First-principles data

According to transition-state theory on r2SCAN+rVV10, the reaction [C6H5N]H* + Si2Cl6 → [C6H5N]Si(SiCl3)Cl2* + HCl at a full inhibitor layer of aniline (bound by aniline → C6H6N* + ½ H2; 4.5 per nm²), less one molecule per cell, on bare TiN(100) (1.78 nm² cell, gas at 10 Pa) (remark: not checked against measurements; from a constrained structure, not a true saddle; with estimated vibrations) has a log10(r_net / s⁻¹) per site at 250 °C, competing reactions neglected of -10.4, a log10(r_net / s⁻¹) per site at 400 °C, competing reactions neglected of -8.4 and a log10(r_net / s⁻¹) per site at 550 °C, competing reactions neglected of -7.1.

At the transition-state theory on optB88-vdW//r2SCAN+rVV10 level, the reaction Hf(NMe2)4 → C8H23HfN4* + H* (by C-H scission; Hf(NMe2)4 = tetrakis(dimethylamido)hafnium) at a full inhibitor layer of CF3C2H4SH (bound by CF3C2H4SH → C3H4SF3* + ½ H2; 6.1 per nm²), less one molecule per cell, on bare W(110) (1.48 nm² cell, gas at 10 Pa) (remark: not checked against measurements; the reference layer relaxed to a lower form; with estimated vibrations) shows a log10(r_net / s⁻¹) per site at 150 °C, competing reactions neglected of -25.4, a log10(r_net / s⁻¹) per site at 250 °C, competing reactions neglected of -21.9 and a log10(r_net / s⁻¹) per site at 350 °C, competing reactions neglected of -19.4.

At the transition-state theory on optB88-vdW//r2SCAN+rVV10 level, the reaction MoO2(acac)2 → MoO2(acac)* + acac* (MoO2(acac)2 = bis(acetylacetonato)dioxomolybdenum) on bare Cu(111) (1.48 nm² cell, gas at 10 Pa) (remark: r2SCAN+rVV10 missed its lab check on sticking probabilities; a higher saddle may lie on the way; crowded by its periodic images; the product can fall back, so it assumes a further step that takes 1 s; the saddle may be that of another motion; with estimated vibrations) shows a log10(r_net / s⁻¹) per site at 150 °C, competing reactions neglected of -7.4, a log10(r_net / s⁻¹) per site at 250 °C, competing reactions neglected of -6.7, a log10(r_net / s⁻¹) per site at 350 °C, competing reactions neglected of -8.1 and a log10(r_net / s⁻¹) per site at 450 °C, competing reactions neglected of -9.2.

At the transition-state theory on HSE06-D3(BJ)//r2SCAN+rVV10 level, the reaction [C6H6N]* + InMe3 → Me* + [C6H6N]InMe2 (InMe3 = trimethylindium) at a full inhibitor layer of aniline (bound by aniline + OH* → C6H6N* + H2O; 4.2 per nm²) on amorphous HfO2 with 6.7×10¹⁴ OH/cm² (lateral cell area 1.19 nm², under 10 Pa of gas) (remark: not checked against measurements; one patch of a glass that a learned potential made; with estimated vibrations) shows a log10(r_net / s⁻¹) per site at 150 °C, competing reactions neglected of -17.7, a log10(r_net / s⁻¹) per site at 250 °C, competing reactions neglected of -14.9 and a log10(r_net / s⁻¹) per site at 350 °C, competing reactions neglected of -13.0.

At the transition-state theory on ωB97M-V//r2SCAN+rVV10 level, the reaction O-H* + TiI4 → O-TiI3* + HI at a full inhibitor layer of (dimethylamino)trimethylsilane (bound by SiMe3(NMe2) + H* → SiC3H9* + C2H7N; 2.8 per nm²) on amorphous SiO2 with 4.1 OH per nm² (1.45 nm² cell, gas at 10 Pa) (remark: not checked against measurements; one patch of a glass that a learned potential made; the slab has a lower form; with estimated vibrations) shows a log10(r_net / s⁻¹) per site at 250 °C, competing reactions neglected of -18.5, a log10(r_net / s⁻¹) per site at 400 °C, competing reactions neglected of -14.8 and a log10(r_net / s⁻¹) per site at 550 °C, competing reactions neglected of -12.5.

At the transition-state theory on rev-vdW-DF2//r2SCAN+rVV10 level, the reaction HfCp2Me2 → C12H15Hf* + H* (by C-H scission; HfCp2Me2 = bis(cyclopentadienyl)dimethylhafnium) at a full inhibitor layer of butanal (bound by butanal → C4H7O* + ½ H2; 3.8 per nm²), less one molecule per cell, on Ru (0001), bare (lateral cell area 1.57 nm², under 10 Pa of gas) (remark: not checked against measurements; an unconfirmed saddle; assumes that the H is carried off; with estimated vibrations) shows a log10(r_net / s⁻¹) per site at 150 °C, competing reactions neglected of 3.9, a log10(r_net / s⁻¹) per site at 250 °C, competing reactions neglected of 2.8 and a log10(r_net / s⁻¹) per site at 350 °C, competing reactions neglected of 1.8.

According to transition-state theory on rev-vdW-DF2//r2SCAN+rVV10, the reaction Ge-H* + MoF6 → Ge-MoF5* + HF on hydrogen-passivated Si0.5Ge0.5(100)-(2×1) surface with a single H on every dimer atom (lateral cell area 1.22 nm², under 10 Pa of gas) (remark: this method missed its lab check on sticking probabilities; a higher saddle may lie on the way; an electron probably moves on adsorption; one random arrangement of the alloy; the path was followed in a higher electronic state; with estimated vibrations) has a log10(r_net / s⁻¹) per site at 150 °C, competing reactions neglected of -10.6, a log10(r_net / s⁻¹) per site at 250 °C, competing reactions neglected of -8.6, a log10(r_net / s⁻¹) per site at 350 °C, competing reactions neglected of -7.1 and a log10(r_net / s⁻¹) per site at 450 °C, competing reactions neglected of -6.1.

According to transition-state theory on optB88-vdW//r2SCAN+rVV10, the reaction MoO2Br* + H2 → MoHO2* + HBr on amorphous TiO2 surface of 4.1 OH/nm² carrying the O-MoO2Br* product of the MoO2Br2 step O-H* + MoO2Br2 → O-MoO2Br* + HBr (lateral cell area 1.46 nm², under 10 Pa of gas) (remark: not checked against measurements; one patch of a glass that a learned potential made; the precursor's own reaction is doubtful) has a log10(r_net / s⁻¹) per site at 150 °C, competing reactions neglected of -11.6, a log10(r_net / s⁻¹) per site at 250 °C, competing reactions neglected of -9.0, a log10(r_net / s⁻¹) per site at 350 °C, competing reactions neglected of -7.2 and a log10(r_net / s⁻¹) per site at 450 °C, competing reactions neglected of -5.9.

According to transition-state theory on r2SCAN+rVV10, the reaction CoCp(CO)2 → Co(CO)2* + C5H5* (CoCp(CO)2 = dicarbonyl(cyclopentadienyl)cobalt) at a full inhibitor layer of (dimethylamino)trimethylsilane (bound by SiMe3(NMe2) → SiC5H14N* + ½ H2; 2.0 per nm²) on bare Co(0001) (1.47 nm² cell, gas at 10 Pa) (remark: not checked against measurements; a higher saddle may lie on the way; no saddle was found; other bonds change too; the inhibitors move aside, over an unknown barrier; the product can fall back, so it assumes a further step that takes 1 s; the products lie above the transition state; with estimated vibrations) has a log10(r_net / s⁻¹) per site at 150 °C, competing reactions neglected of -8.8, a log10(r_net / s⁻¹) per site at 250 °C, competing reactions neglected of -7.0 and a log10(r_net / s⁻¹) per site at 350 °C, competing reactions neglected of -6.2.

At the transition-state theory on rev-vdW-DF2//r2SCAN+rVV10 level, the reaction MoCl5 → MoCl4* + Cl* at a full inhibitor layer of (dimethylamino)trimethylsilane (bound by SiMe3(NMe2) + H* → SiC3H9* + C2H7N; 2.8 per nm²) on ZnO(0001) (wurtzite, hydroxylated, bridging OH 5.6/nm²) (lateral cell area 1.44 nm², under 10 Pa of gas) (remark: not checked against measurements; from a constrained structure, not a true saddle; in the adsorbed product the ligand only bridges to the surface; the polar slab has an unscreened field; the product can fall back, so it assumes a further step that takes 1 s; the top may be a constrained point on the way into the layer; with estimated vibrations) shows a log10(r_net / s⁻¹) per site at 250 °C, competing reactions neglected of -15.8, a log10(r_net / s⁻¹) per site at 400 °C, competing reactions neglected of -15.5 and a log10(r_net / s⁻¹) per site at 550 °C, competing reactions neglected of -15.4.

According to transition-state theory on ωB97M-V//r2SCAN+rVV10, the reaction Ru(cymene)(chd·H)* + H2 → Ru(chd·H)(H2)* + cymene (with the co-reactant's H-H bond parted) on amorphous Si3N4 with 4.3 NH2 and 4.3 NH per nm², carrying the product of N-H* + Ru(cymene)(chd) → N-Ru(cymene)(chd·H)* (1.16 nm² cell, gas at 10 Pa) (remark: not checked against measurements; a lower path may exist; crowded by its periodic images; its edge-sharing tetrahedra may be unusually reactive; one patch of a glass that a learned potential made; the reference surface relaxed to a lower form; the saddle covers only part of the step; the slab has a lower form; the surface rearranged as it relaxed; with estimated vibrations) has a log10(r_net / s⁻¹) per site at 150 °C, competing reactions neglected of -6.4, a log10(r_net / s⁻¹) per site at 250 °C, competing reactions neglected of -4.7, a log10(r_net / s⁻¹) per site at 350 °C, competing reactions neglected of -3.5 and a log10(r_net / s⁻¹) per site at 450 °C, competing reactions neglected of -2.6.

According to transition-state theory on optB88-vdW//r2SCAN+rVV10, the reaction [C6H7N]* + MoCl5 → [C6H7N]·MoCl5 at a full inhibitor layer of aniline (bound by aniline → aniline*; 0.9 per nm²) on fluorine-functionalized amorphous Al2O3 at a coverage of 7.2 F/nm² (lateral cell area 1.11 nm², under 10 Pa of gas) (remark: not checked against measurements; one patch of a glass that a learned potential made; the slab has a lower form; with estimated vibrations) has a log10(r_net / s⁻¹) per site at 250 °C, competing reactions neglected of -5.1, a log10(r_net / s⁻¹) per site at 400 °C, competing reactions neglected of -3.5 and a log10(r_net / s⁻¹) per site at 550 °C, competing reactions neglected of -3.1.

At the transition-state theory on optB88-vdW//r2SCAN+rVV10 level, the reaction HfCl4 → HfCl3* + Cl* at a full inhibitor layer of aniline (bound by aniline → C6H6N* + ½ H2; 3.9 per nm²), less one molecule per cell, on 0.50 ML O/Mo(110) in the (2×1) phase (3-fold hollow sites) (lateral cell area 1.82 nm², under 10 Pa of gas) (remark: not checked against measurements; from a constrained structure, not a true saddle; the product can fall back, so it assumes a further step that takes 1 s; the top may be a constrained point on the way into the layer; with estimated vibrations) shows a log10(r_net / s⁻¹) per site at 150 °C, competing reactions neglected of -1.7, a log10(r_net / s⁻¹) per site at 250 °C, competing reactions neglected of -3.9 and a log10(r_net / s⁻¹) per site at 350 °C, competing reactions neglected of -5.5.

At the transition-state theory on rev-vdW-DF2//r2SCAN+rVV10 level, the reaction O-H* + Hf(NMe2)4 → O-Hf(NMe2)3* + HNMe2 (Hf(NMe2)4 = tetrakis(dimethylamido)hafnium) at a full inhibitor layer of 3-hexyne (bound by hexyne + H* → C6H11*; 2.7 per nm²), less one molecule per cell, on amorphous MoO3 slab with a surface OH density of 4.1 per nm², modeling the native oxide on molybdenum (lateral cell area 1.46 nm², under 10 Pa of gas) (remark: not checked against measurements; a surface atom is drawn up, over an unknown barrier; from a constrained structure, not a true saddle; one patch of a glass that a learned potential made; with estimated vibrations) shows a log10(r_net / s⁻¹) per site at 150 °C, competing reactions neglected of 4.1, a log10(r_net / s⁻¹) per site at 250 °C, competing reactions neglected of 4.1 and a log10(r_net / s⁻¹) per site at 350 °C, competing reactions neglected of 3.9.